Compound, Space group, Theory, Total magnetic moment per atom [μ_B/atom]
Sr8Zr2Ta19Fe14Co7Sn5Sb16S8, Imm2, DFT (r2SCAN), 0.0
HfZr2TiPt4 intermetallic, P1, DFT (r2SCAN), 0.0
K4Tl8La4SeS11, Pm, r2SCAN+rVV10, 0.0
Bi4GeO7Te, Pmc21, DFT (r2SCAN), 0.0
Mg3Hg intermetallic, Pm-3m, DFT (r2SCAN), 0.0
barium yttrium nitride Ba4YN3, R-3m, DFT (r2SCAN), 0.0
CaAuTiNbO6, R3, DFT (r2SCAN), 0.0
CsHTe, P4/nmm, hybrid DFT (HSE06), 0.0
TlSn2Br5, I4/mcm, r2SCAN+rVV10, 0.0
palladium mercury sulfide Pd5HgS, P4/mmm, DFT (r2SCAN), 0.0
Sr2ZnReO6, I4/m, DFT (r2SCAN), 0.1
magnesium cadmium antimonide Mg3CdSb4, P21, r2SCAN+rVV10, 0.0
lead tin sulfide PbSnS2, Pmc21, HSE06+D3, 0.0
Pb4GeTe5, R3m, DFT (r2SCAN), 0.0
KB4N4, P-6m2, r2SCAN+rVV10, 0.0
beryllium titanium nitride Be3Ti4N6, R3m, DFT (r2SCAN), 0.0
HfTi2AlB8, P6/mmm, DFT (r2SCAN), 0.0
monoclinic nickel diphosphide, -, DFT (r2SCAN), 0.0
Mg2Cu3Ge, R-3m, DFT (r2SCAN), 0.0
Ni3Ga2Ge, P-6m2, DFT (r2SCAN), 0.0
rubidium copper mercury oxide Rb4Cu2HgO4, C2/m, r2SCAN+U, 0.0
MgSi2C2, R-3m, hybrid DFT (HSE06), 0.0
lanthanum magnesium tantalum oxide La3Mg2TaO9, P21/c, DFT (r2SCAN), 0.0
Mo2O5, Pmmn, r2SCAN+U, 0.0